DFT results

Zr2Zn3In (space group No. 25) by DFT (PBEsol) -> energy of formation -0.32 eV per atom